First-principles data

bare Ru(0001), reaction [C4H10O3P]H* + HfCl4 → [C4H10O3P]HfCl3* + HCl at a full inhibitor layer of butylphosphonic acid (bound by BuPO3H2 → PC4H10O3* + ½ H2; 5.7 per nm²), less one molecule per cell,, 1.57 nm² cell, gas at 10 Pa; transition-state theory on r²SCAN+rVV10 (remark: not checked against measurements; from a constrained structure, not a true saddle; the reference layer relaxed to a lower form; the top may be a constrained point on the way into the layer; with estimated vibrations); log10(A / s⁻¹) for the reaction from the adsorbed state at 250 °C: 13.0; log10 of the rate constant from the adsorbed state in s⁻¹ at 250 °C: -0.1
methylated a-SiO2 representing SiOCH, with surface densities of 2.8 nm⁻² for Si-CH3 and 1.4 nm⁻² for OH, reaction O-H* + Ru(tmm)(CO)3 → O-Ru(CO)3(tmm·H)* (Ru(tmm)(CO)3 = tricarbonyl(trimethylenemethane)ruthenium) at a full inhibitor layer of butyltrihydroxysilane (bound by Si(nBu)(OH)3 → SiC4H11O3* + H*; 2.8 per nm²), A = 1.45 nm², P = 10 Pa; transition-state theory on r²SCAN+rVV10 (remark: not checked against measurements; from a constrained structure, not a true saddle; one patch of a glass that a learned potential made; the slab may have a lower form; the true top may be higher; with estimated vibrations); log10(A / s⁻¹) for the reaction from the adsorbed state at 250 °C: 13.1; log10 of the rate constant from the adsorbed state in s⁻¹ at 250 °C: -7.1